Relaxed structures from a DFT study of SiCl4 adsorbed on Si-terminated NiSi2(111) precovered with 15.6 Ni per nm²

They can include metastable forms and reference structures, such as a clean host or a free molecule. Learned potentials proposed many of the starting structures, and made any amorphous part.

A slab (Cl4Ni54Si73), relaxed in rev-vdW-DF2 with the first 54 atoms held:
131
Lattice="11.5344 0 0 -5.7672 9.9891 0 0 0 30" pbc="T T F"
Si 0 2.22 6
Si 3.845 2.22 6
Si 7.69 2.22 6
Si -1.922 5.55 6
Si 1.922 5.55 6
Si 5.767 5.55 6
Si -3.845 8.879 6
Si 0 8.879 6
Si 3.845 8.879 6
Ni 1.922 1.11 6.785
Ni 5.767 1.11 6.785
Ni 9.612 1.11 6.785
Ni 0 4.44 6.785
Ni 3.845 4.44 6.785
Ni 7.69 4.44 6.785
Ni -1.922 7.769 6.785
Ni 1.922 7.769 6.785
Ni 5.767 7.769 6.785
Si 0 0 7.57
Si 3.845 0 7.57
Si 7.69 0 7.57
Si -1.922 3.33 7.57
Si 1.922 3.33 7.57
Si 5.767 3.33 7.57
Si -3.845 6.659 7.57
Si 0 6.659 7.57
Si 3.845 6.659 7.57
Si 1.922 1.11 9.139
Si 5.767 1.11 9.139
Si 9.612 1.11 9.139
Si 0 4.44 9.139
Si 3.845 4.44 9.139
Si 7.69 4.44 9.139
Si -1.922 7.769 9.139
Si 1.922 7.769 9.139
Si 5.767 7.769 9.139
Ni 0 0 9.924
Ni 3.845 0 9.924
Ni 7.69 0 9.924
Ni -1.922 3.33 9.924
Ni 1.922 3.33 9.924
Ni 5.767 3.33 9.924
Ni -3.845 6.659 9.924
Ni 0 6.659 9.924
Ni 3.845 6.659 9.924
Si 0 2.22 10.709
Si 3.845 2.22 10.709
Si 7.69 2.22 10.709
Si -1.922 5.55 10.709
Si 1.922 5.55 10.709
Si 5.767 5.55 10.709
Si -3.845 8.879 10.709
Si 0 8.879 10.709
Si 3.845 8.879 10.709
Si -1.911 3.323 12.286
Si 1.937 3.323 12.285
Si 5.78 3.323 12.282
Si -3.832 6.65 12.285
Si 0.013 6.652 12.296
Si 3.859 6.65 12.285
Si -5.754 9.981 12.288
Si -1.908 9.983 12.285
Si 1.934 9.983 12.286
Ni 0.013 2.217 13.034
Ni 3.859 2.213 13.042
Ni 7.7 2.214 13.043
Ni -1.918 5.537 13.043
Ni 1.944 5.537 13.043
Ni 5.78 5.541 13.042
Ni -3.827 8.869 13.034
Ni 0.013 8.882 13.043
Ni 3.854 8.87 13.034
Si 1.929 1.099 13.914
Si 9.629 1.1 13.915
Si 0.013 4.439 13.925
Si -1.904 7.759 13.925
Si 1.929 7.759 13.925
Si 5.78 7.769 13.914
Si 5.779 1.109 13.954
Si 3.863 4.429 13.953
Si 7.696 4.43 13.954
Si 0.014 2.233 15.387
Si 3.834 2.198 15.379
Si 7.727 2.198 15.379
Si -1.921 5.534 15.398
Si 1.95 5.534 15.398
Si 5.781 5.57 15.379
Si -3.809 8.859 15.386
Si 0.014 8.886 15.398
Si 3.841 8.86 15.387
Ni 1.913 1.082 16.152
Ni 5.785 1.127 16.213
Ni 9.659 1.083 16.153
Ni 0.019 4.449 16.166
Ni 3.889 4.414 16.213
Ni 7.684 4.416 16.213
Ni -1.885 7.748 16.166
Ni 1.923 7.749 16.166
Ni 5.787 7.792 16.152
Ni 0.014 2.231 17.608
Ni 3.829 2.195 17.584
Ni 7.733 2.195 17.583
Ni -1.929 5.529 17.619
Ni 1.958 5.53 17.619
Ni 5.781 5.577 17.584
Ni -3.816 8.863 17.607
Ni 0.014 8.896 17.619
Ni 3.843 8.861 17.608
Si 5.781 3.322 17.899
Si 0.014 6.652 18.126
Si -5.753 9.981 18.09
Si -1.914 3.324 18.197
Si 1.944 3.324 18.204
Si -3.83 6.644 18.197
Si 3.861 6.644 18.206
Si -1.902 9.984 18.199
Si 1.932 9.985 18.195
Ni 1.926 1.097 18.714
Ni 9.635 1.097 18.714
Ni 0.013 4.441 18.726
Ni -1.902 7.758 18.725
Ni 1.928 7.758 18.726
Ni 5.781 7.773 18.714
Ni 5.781 1.151 18.799
Ni 3.899 4.408 18.798
Ni 7.661 4.408 18.799
Cl 5.791 1.369 21.168
Cl 4.101 4.29 21.171
Cl 7.475 4.295 21.167
Si 5.79 3.318 21.849
Cl 5.792 3.317 23.883

A slab (Cl4Ni54Si73), relaxed in rev-vdW-DF2 with the first 54 atoms held:
131
Lattice="11.5344 0 0 -5.7672 9.9891 0 0 0 30" pbc="T T F"
Si 0 2.22 6
Si 3.845 2.22 6
Si 7.69 2.22 6
Si -1.922 5.55 6
Si 1.922 5.55 6
Si 5.767 5.55 6
Si -3.845 8.879 6
Si 0 8.879 6
Si 3.845 8.879 6
Ni 1.922 1.11 6.785
Ni 5.767 1.11 6.785
Ni 9.612 1.11 6.785
Ni 0 4.44 6.785
Ni 3.845 4.44 6.785
Ni 7.69 4.44 6.785
Ni -1.922 7.769 6.785
Ni 1.922 7.769 6.785
Ni 5.767 7.769 6.785
Si 0 0 7.57
Si 3.845 0 7.57
Si 7.69 0 7.57
Si -1.922 3.33 7.57
Si 1.922 3.33 7.57
Si 5.767 3.33 7.57
Si -3.845 6.659 7.57
Si 0 6.659 7.57
Si 3.845 6.659 7.57
Si 1.922 1.11 9.139
Si 5.767 1.11 9.139
Si 9.612 1.11 9.139
Si 0 4.44 9.139
Si 3.845 4.44 9.139
Si 7.69 4.44 9.139
Si -1.922 7.769 9.139
Si 1.922 7.769 9.139
Si 5.767 7.769 9.139
Ni 0 0 9.924
Ni 3.845 0 9.924
Ni 7.69 0 9.924
Ni -1.922 3.33 9.924
Ni 1.922 3.33 9.924
Ni 5.767 3.33 9.924
Ni -3.845 6.659 9.924
Ni 0 6.659 9.924
Ni 3.845 6.659 9.924
Si 0 2.22 10.709
Si 3.845 2.22 10.709
Si 7.69 2.22 10.709
Si -1.922 5.55 10.709
Si 1.922 5.55 10.709
Si 5.767 5.55 10.709
Si -3.845 8.879 10.709
Si 0 8.879 10.709
Si 3.845 8.879 10.709
Si -1.909 3.323 12.285
Si 1.935 3.323 12.291
Si 5.782 3.323 12.291
Si -3.831 6.652 12.285
Si 0.013 6.652 12.285
Si 3.857 6.653 12.284
Si -5.755 9.982 12.284
Si -1.909 9.98 12.291
Si 1.936 9.982 12.283
Ni 0.008 2.211 13.041
Ni 3.858 2.212 13.04
Ni 7.708 2.211 13.04
Ni -1.909 5.542 13.034
Ni 1.934 5.547 13.041
Ni 5.78 5.548 13.04
Ni -3.837 8.869 13.04
Ni 0.017 8.868 13.04
Ni 3.857 8.872 13.042
Si 1.933 1.102 13.923
Si 5.783 1.101 13.923
Si 9.625 1.105 13.95
Si 0.01 4.434 13.921
Si 3.857 4.435 13.923
Si 7.704 4.435 13.921
Si -1.911 7.759 13.921
Si 1.933 7.761 13.95
Si 5.78 7.762 13.95
Si 0.016 2.22 15.389
Si 3.86 2.211 15.397
Si 7.704 2.221 15.388
Si -1.906 5.54 15.393
Si 1.931 5.537 15.389
Si 5.787 5.537 15.388
Si -3.824 8.869 15.388
Si 0.007 8.867 15.388
Si 3.859 8.871 15.366
Ni 1.937 1.097 16.162
Ni 5.793 1.095 16.162
Ni 9.632 1.1 16.21
Ni 0.013 4.433 16.162
Ni 3.863 4.434 16.162
Ni 7.716 4.435 16.16
Ni -1.905 7.75 16.16
Ni 1.941 7.758 16.21
Ni 5.788 7.758 16.21
Ni 0.007 2.224 17.606
Ni 3.86 2.212 17.619
Ni 7.711 2.225 17.605
Ni -1.908 5.542 17.622
Ni 1.923 5.543 17.606
Ni 5.794 5.541 17.605
Ni -3.824 8.861 17.605
Ni 0.006 8.859 17.605
Ni 3.86 8.871 17.557
Si 3.86 6.651 18.048
Si -5.752 9.982 18.047
Si 1.937 9.982 18.043
Si -1.907 3.313 18.193
Si 1.937 3.322 18.194
Si 5.783 3.322 18.197
Si -3.838 6.656 18.182
Si 0.023 6.655 18.193
Si -1.907 9.98 18.197
Ni 1.923 1.095 18.712
Ni 5.795 1.094 18.712
Ni 0.012 4.433 18.731
Ni 3.858 4.447 18.712
Ni 7.704 4.434 18.731
Ni -1.91 7.76 18.731
Ni 9.624 1.072 18.799
Ni 1.962 7.779 18.799
Ni 5.755 7.777 18.799
Cl 9.63 0.836 21.163
Cl 2.17 7.893 21.164
Cl 5.555 7.894 21.169
Si 3.862 8.871 21.837
Cl 3.858 8.874 23.872
